HSE06+D3(BJ) predicts that Br3 I1 Nb2 O2 [P1] has an electron effective mass of 0.84 m₀.
AM05 predicts that Hf4 O9 Sn1 [C2] has an electron effective mass of 1.74 m₀.
GGA-PBEsol gives TiSiC2 [P-4m2] an electron effective mass of 0.50 m₀.
GGA-PBEsol gives InPO4 [I-4] an electron effective mass of 0.61 m₀.
r2SCAN+rVV10 gives BiSb3STe5 [R3m] an electron effective mass of 0.16 m₀.
optB88-vdW predicts that Au4 Cs2 K1 Rb1 Se4 [Imm2] has an electron effective mass of 0.40 m₀.
mBJ predicts that Ge1 H6 K2 O6 [R-3] has an electron effective mass of 0.58 m₀.
GGA-PBEsol predicts that O1 Sr1 Te1 Zn1 [P63mc] has an electron effective mass of 0.19 m₀.
GGA-PBEsol gives Rb2TaNbO6 [Amm2] an electron effective mass of 0.48 m₀.
r²SCAN gives Cs2 O8 Pb1 Se2 [R-3m] (remark: doubtful: two programs disagree under PBEsol) an electron effective mass of 0.62 m₀.
r²SCAN predicts that Ge1 O6 Si1 Sn1 [P312] has an electron effective mass of 0.28 m₀.
GGA-PBEsol gives Na5CuO2Te [P4/mmm] an electron effective mass of 0.46 m₀.
r2SCAN+D3(BJ)-ATM+SOC predicts that Ag3 S1 Se3 Ta1 [R3m] (remark: doubtful) has an electron effective mass of 0.63 m₀.
r²SCAN gives Hf1 O4 Pb2 [P42/mbc] an electron effective mass of 0.51 m₀.
rMS-RPBEl predicts that CaSWO6 [P3] has an electron effective mass of 2.05 m₀.
r²SCAN predicts that As1 Li1 Na2 Se4 [I-4] has an electron effective mass of 0.76 m₀.
r2SCAN+rVV10 predicts that Br4 Co1 F4 Ni3 [Cm] (remark: not the ground state; doubtful) has an electron effective mass of 3.26 m₀.
vdW-DF2 gives C3 F1 La1 Li1 O9 Y1 [P3m1] an electron effective mass of 3.25 m₀.
OFR2 gives Al1 Cu1 O6 Si2 [R32] an electron effective mass of 0.35 m₀.
r²SCAN gives Ca1 Cs2 I4 [I4/mmm] an electron effective mass of 0.61 m₀.
GGA-PBEsol gives Hg1 Na2 Si1 Te4 [I-42m] (remark: doubtful: the gap is so narrow that the bands may be inverted) an electron effective mass of 0.13 m₀.
r²SCAN predicts that Al3 In2 N7 Sc2 [R3m] has an electron effective mass of 0.60 m₀.
HLE17 gives O6 Pb2 Sc1 Ta1 [P4/mmm] (remark: doubtful) an electron effective mass of 0.51 m₀.
r2SCAN+D3(BJ)-ATM predicts that KZrNO5 [C2/c] has an electron effective mass of 0.98 m₀.
r²SCAN gives NaSrP [P4/nmm] an electron effective mass of 0.17 m₀.
HSE12 gives K1 Li2 Sb1 [R-3m] an electron effective mass of 0.24 m₀.
GGA-PBEsol gives O4 Sc1 Ta1 [Pnc2] an electron effective mass of 1.38 m₀.
HSE gives Cl4 Co1 F2 Sn1 [P-1] an electron effective mass of 0.69 m₀.
MVS predicts that CsYSeTe [R3m] has an electron effective mass of 0.55 m₀.
r²SCAN gives H6 Ir1 K2 Na1 [Fm-3m] an electron effective mass of 0.49 m₀.
GGA-PBEsol predicts that Mg4 O6 Sn1 Zn1 [C2/m] has an electron effective mass of 0.82 m₀.
TM gives As1 Rh2 Sb1 Se2 [P21] an electron effective mass of 0.44 m₀.